DFT results

GGA-PBEsol run on FePt₂Ni (Pmmm), +2.4% uniaxial strain along [001] finished: density of states N(E) averaged over approximately E_F ± 0.2 eV = 1.087 states/eV per atom, average v_F = 3.088 10⁵ m/s, spin polarization ratio near the Fermi energy = -28.61 %, maximum atom-resolved spin moment = 2.961 Bohr magnetons, E(ε) − E(0) = 6.125 meV per atom, uniaxial tensile stress (negative in compression) = 5.941 GPa
optB88-vdW run on Re₂STe₃ (P3m1) finished: density of states N(E) averaged over approximately E_F ± 0.2 eV = 1.092 states/eV per atom
r²SCAN run on Al2PAs (R-3m), +2% biaxial strain in the (0001) plane finished: density of states N(E) averaged over approximately E_F ± 0.2 eV = 0.347 states/eV per atom, average v_F = 6.452 10⁵ m/s
r²SCAN run on SnGe₆Si (R3m), +2% biaxial strain in the (11-20) plane, other dimensions held finished: density of states N(E) averaged over approximately E_F ± 0.2 eV = 0.018 states/eV per atom